HfO$_4$Zr (Pc), N atom occupying an O lattice site neighboring an Y atom occupying a Zr lattice site, polar orthorhombic phase, Hf and Zr in alternate (001) planes, charge +1, spin 1/2, on the O site with 2 Hf and 1 Zr at a mean 2.11 Å, about C1 symmetry, nucleus: Hf with 6 O at 2.07 to 2.29 Å and 1 N at 2.23 Å, 2.23 Å from the atom with the most spin
functional: PBEsol on HSE06 geometries
remark: the isotropic part lacks core polarization
isotropic ¹⁷⁷Hf hyperfine coupling a: 8.28 MHz
axial ¹⁷⁷Hf hyperfine coupling b (A∥ = a + 2b): 4.45 MHz

monoclinic HfO$_2$ (P2$_1$/c), C atom occupying an O lattice site neighboring a Nb atom occupying a Hf lattice site, charge -2, spin 1/2, on the O site with 4 Hf at a mean 2.20 Å, about C1 symmetry, nucleus: Hf with 6 O at 2.08 to 2.29 Å and 1 C at 2.17 Å, 3.88 Å from the atom with the most spin
functional: DD-PBE0 on HSE06 geometries
remark: hardly checked against measurements for such a metal; the isotropic part lacks core polarization
isotropic ¹⁷⁷Hf hyperfine coupling a: 9.95 MHz
axial ¹⁷⁷Hf hyperfine coupling b (A∥ = a + 2b): 0.68 MHz

HfSiO4 (I41/amd), Cu on Hf's site, charge -2, spin 1/2, about C2v symmetry, nucleus: Hf with 8 O at 2.01 to 2.30 Å, 3.57 Å from the atom with the most spin, mean of 2 alike
functional: DFT-HSE06
remark: hardly checked against measurements for such a metal; the isotropic part lacks core polarization
isotropic ¹⁷⁷Hf hyperfine coupling a: -1.21 MHz
axial ¹⁷⁷Hf hyperfine coupling b (A∥ = a + 2b): 0.05 MHz

theta-Al2O3 (C2/m), Hf on Al's site next to a vacancy of Al, charge 0, spin 1, on the Al site with 4 O at a mean 1.77 Å and the Al site with 4 O at a mean 1.77 Å, about Cs symmetry, nucleus: Hf with 6 O at 1.83 to 2.28 Å, part of the defect, 3.36 Å from the atom with the most spin
functional: DFT-HSE06
remark: the ground state is unsure; the isotropic part lacks core polarization
isotropic ¹⁷⁷Hf hyperfine coupling a: -0.04 MHz
axial ¹⁷⁷Hf hyperfine coupling b (A∥ = a + 2b): 0.04 MHz